DFT results

Task: estimate the hybrid DFT (HSE06) result for MoVTe4 (P-6m2) (-4.5% uniaxial deformation along [1-100], cell otherwise fixed).
Answer: largest spin moment on one atom 1.397 μB

Q: What does DFT (r2SCAN) give for Ta2NbRe (Fm-3m)?
A: The volume is 16.9 Å³/atom.

Q: What does DFT (r2SCAN) give for BaSr2Ca3Mg6 (C2/m)?
A: The volume is 34.9 Å³/atom.

Q: What does DFT (r2SCAN) give for Li3MoO3F3 (R3) (ε_biax = -2% in the (0001) plane)?
A: The energy relative to the unstrained cell is 4.007 meV/atom and the mean in-plane stress, positive in tension is -3.263 GPa.

Task: estimate the DFT (PBEsol) result for PbZn3STe3 (R3m) (in the HgZn3STe3 lattice) (remark: without LO-TO splitting).
Answer: top optical phonon 314 cm-1

Task: estimate the r2SCAN+SOC result for Ga6AlAsSb6 (Imm2).
Answer: calculated smallest direct gap 0.398 eV

Task: estimate the r2SCAN+D3(BJ) result for YSbS4 (P2/m).
Answer: volume 24.4 Å³/atom

Task: estimate the HSEsol result for La2NbVO8 (I-4m2).
Answer: calculated band gap 4.92 eV